Computed values

| crystal | symmetry | method | remark | result | experiment |
|---|---|---|---|---|---|
| SnIrTe | P21/c | HSE06 | - | calculated Eg (direct) 0.85 eV | - |
| RbPO3 | No. 62 | HSE06+D3 | - | calculated Eg (direct) 6.85 eV; density ρ 3.20 g cm⁻³; E_compound − E_competing phases 17 meV/atom | - |
| ordered CuGa0.5Al0.5S2 | No. 82 | HSE06 | - | calculated Eg (direct) 2.65 eV | - |
| LuLi3O3 | No. 148 | HSE06 | - | calculated Eg (direct) 6.29 eV; calculated band gap in the presence of spin-orbit coupling 6.26 eV; density ρ 5.51 g cm⁻³; E_compound − E_competing phases 39 meV/atom | - |
| SnCa3Se4 | No. 166 | HSE06 | - | calculated Eg (direct) 2.06 eV | - |
| NdTl5S4 | No. 12 | HSEsol | 4f levels left out | calculated Eg (direct) 1.82 eV; calculated band gap in the presence of spin-orbit coupling 0.88 eV | - |
| Al2Zn3Te6 | No. 5 | r²SCAN | - | calculated Eg (direct) 1.91 eV | - |
| wurtzite MgTe | - | HSE06+D3 | - | calculated Eg (direct) 3.57 eV; density ρ 3.94 g cm⁻³; E_compound − E_competing phases 68 meV/atom | band gap 3.49 eV (β, wurtzite, direct), density 3.86 g/cm³ (hexagonal) |
| antifluorite Li2Se | Fm-3m | HSE06 | - | calculated Eg (direct) 4.39 eV; calculated band gap in the presence of spin-orbit coupling 3.68 eV | - |
| Ge2Sb2Se5 | No. 164 | HSE06 | - | calculated Eg (direct) 0.51 eV | - |
| ordered Sr0.5Ca0.5P | No. 189 | r²SCAN | - | calculated Eg (direct) 1.44 eV | - |
| AgLi2PS4 | No. 31 | HSE06 | - | calculated Eg (direct) 3.74 eV | - |
| BiAlTeO6 | P312 | HSE06 | - | calculated Eg (direct) 4.01 eV | - |
| YSc(BO3)2 | R-3 | HSE06 | - | calculated Eg (direct) 6.61 eV; calculated band gap in the presence of spin-orbit coupling 6.61 eV | - |
| ordered Mg0.5Cd0.5Se | No. 115 | HSE06 | - | calculated Eg (direct) 2.50 eV; calculated band gap in the presence of spin-orbit coupling 2.37 eV | - |
| Cs3BAs2 | No. 15 | HSE06 | - | calculated Eg (direct) 2.29 eV; calculated band gap in the presence of spin-orbit coupling 2.12 eV; density ρ 3.86 g cm⁻³; E_compound − E_competing phases -52 meV/atom | Cs3BAs2 (monoclinic): band gap 1.8 eV (single crystal), density 3.929 g/cm³ (single crystal, X-ray density) |